| formula | case | functional | remark | result |
|---|---|---|---|---|
| (Al,Ge):HfO2, tetragonal P42/nmc, 12.5% Al plus 6.25% Ge cation-site substitution with compensating vacancies on 3.12% of O sites | fully relaxed, single Hf26Al4Ge2O62 SQS | DFT-PBEsol | not checked against measurements; the tetragonal cell is distorted, and is tetragonal only on average | direction-averaged optical permittivity 4.84 |
| Al on Zr's site in a stack of monoclinic ZrO2(010) between TiN(001) electrodes | 2.4 Å from the outermost atomic plane of the electrode at interface 1, coordinated by 1 N and 6 O, 9.2×10¹³ cm⁻² | DFT-PBEsol | one site in one model; not checked against measurements | E_f at the electrode Fermi level, relative to fcc Al and hcp Zr 2.38 eV |